{"compound": "monoclinic In₂SbAlP₃As", "space_group": "Pm", "method": "PBEsol", "remark": "doubtful: the cell and its end members may not have kept one structure", "energy of mixing ΔE_mix (reference states: In₃AlP₃As and Sb₃AlP₃As, both in space group Amm2) [meV per atom]": 95.72}